Calculated properties

Within r2SCAN, ordered CaMg₀.₅Hg₀.₅P₂ (I4̄m2) is found to have a density of states within about 0.2 eV of the Fermi energy of 0.169 states/eV per atom.